Calculated properties

Q: What does one-shot HSE06 on r²SCAN+rVV10 orbitals and geometries give for a free-standing (110) film of 8 cation layers cut from polar orthorhombic (Pca21) ZrO2 (polar axis c, with 1 NH3 taken up on each face per 37 Å² cell) (remark: this method missed its lab check; sensitive to the arrangement of H; the k-mesh can miss a band edge)?
A: The ionisation energy I from bulk Ev (mean of top and bottom faces) is 6.86 eV.

Q: What does one-shot HSE06 on r²SCAN+rVV10 orbitals and geometries give for a free-standing (111) slab of monoclinic (P21/c) HfO₂ with 5 cation layers (double-sided HF adsorption, 4 per side per 49 Å² cell) (remark: not checked against measurements; sensitive to the arrangement of H; the k-mesh can miss a band edge)?
A: The E_vac − E_VBM averaged over both surfaces is 8.58 eV, the electron affinity E_vac − EC (avg. of both sides) is 2.70 eV and the computed bandgap energy (counting any surface states) is 5.88 eV.

Q: What does r²SCAN+rVV10 give for a free-standing slab model of the anatase (I41/amd) TiO₂ (100) surface containing 3 cation layers (without adsorbed species) (remark: not checked against measurements; it may have no barrier to the lower form; only metastable; the k-mesh can miss a band edge)?
A: The E_vac − E_VBM averaged over both surfaces is 7.26 eV, the electron affinity E_vac − EC (avg. of both sides) is 4.54 eV and the computed bandgap energy (counting any surface states) is 2.71 eV.

Q: What does r²SCAN+rVV10 give for a slab model of the orthorhombic Pca21 Hf₀.₅Zr₀.₅O₂ (111) surface (free-standing, 2 cation layers) (polarization along the c axis, alternating Hf/Zr layers, per 45 Å² surface cell: 4 adsorbed H₂O per side, 1 H⁺ moved from the positive to the negative side) (remark: the same calculation in HSE06 missed its lab check; some molecules are loosely bound and turn easily; sensitive to the arrangement of H; the k-mesh can miss a band edge)?
A: The IP (bulk VBM, P⁺ surface) is 6.17 eV and the ionisation potential from the bulk valence band maximum at the negatively polarised face is 5.14 eV.

Task: estimate the HSE06 on r²SCAN+rVV10 geometries result for a free-standing (0001) film of 5 cation layers cut from layered hexagonal (P63/mmc) AlN (pristine surface, indexed using lattice parameters 3.3, 3.3 and 4.1 Å) (remark: this method missed its lab check; the k-mesh can miss a band edge).
Answer: ionisation energy I from bulk Ev (mean of top and bottom faces) 5.46 eV

Task: estimate the r²SCAN+rVV10 result for a free-standing (110) film of 7 cation layers cut from zinc blende (F-43m) ZnO (pristine surface, indexed using lattice parameters 4.5, 4.5 and 4.5 Å) (remark: the same calculation in HSE06 missed its lab check; the k-mesh can miss a band edge).
Answer: ionisation energy I from bulk Ev (mean of top and bottom faces) 6.23 eV

Q: What does r²SCAN+rVV10 give for a freestanding Ga₂O₃ membrane with (100) faces and 6 cation layers, taken from the β polymorph (C2/m) (indexing cell 12.2 × 3.0 × 5.8 Å, surface cell 2×1, HF coverage per face: 2 per 35 Å²) (remark: not checked against measurements; sensitive to the arrangement of H; the k-mesh can miss a band edge)?
A: The E_vac − E_VBM averaged over both surfaces is 7.61 eV, the electron affinity E_vac − EC (avg. of both sides) is 4.50 eV and the computed bandgap energy (counting any surface states) is 3.11 eV.